DFT results

## Ru2VGe (Fm-3m)
DFT (r2SCAN) results
remark: the magnetic order is undecided
largest local moment: 1.04 μ_B
μ0M: 0.22 T
absolute value of the spin polarization at EF: 98 %
min(E_non-FM) − EFM: 4 meV per magnetic atom

## NpAl2 (Fd-3m)
DFT (r2SCAN) results
largest local moment: 3.84 μ_B
μ0M: 0.00 T
absolute value of the spin polarization at EF: 0.0 %
min(E_non-FM) − EFM: -164 meV per magnetic atom
experiment: ordered moment 1.5 μB (cubic Laves phase (MgCu2 type), for Np, neutron diffraction or Mössbauer), saturation moment per atom 0.533 μB (cubic, magnetization)

## ThUPt3Au (P-4m2)
DFT (r2SCAN) results
largest local moment: 2.17 μ_B
μ0M: 0.00 T
absolute value of the spin polarization at EF: 0.0 %
min(E_non-FM) − EFM: -97 meV per magnetic atom

## Ni2RhPt2 (P4mm)
DFT (r2SCAN) results
remark: the magnetic order is undecided
largest local moment: 0.98 μ_B
μ0M: 0.00 T
absolute value of the spin polarization at EF: 0.0 %
min(E_non-FM) − EFM: -4 meV per magnetic atom

## Eu2PaO4Cl (P4/mmm)
hybrid DFT (HSE06) results
largest local moment: 6.69 μ_B
μ0M: 1.19 T
min(E_non-FM) − EFM: 0.0 meV per magnetic atom

## GdNiAl2 (Cmcm)
DFT (r2SCAN) results
largest local moment: 7.10 μ_B
μ0M: 1.19 T
absolute value of the spin polarization at EF: 40 %
min(E_non-FM) − EFM: 5 meV per magnetic atom

## NpOsB4 (Cmmm)
DFT (r2SCAN) results
largest local moment: 2.97 μ_B
μ0M: 0.00 T
absolute value of the spin polarization at EF: 0.0 %
min(E_non-FM) − EFM: -23 meV per magnetic atom

## Ac2RhSiAs (P4/nmm)
DFT (r2SCAN) results
largest local moment: 0.11 μ_B
μ0M: 0.01 T
absolute value of the spin polarization at EF: 13 %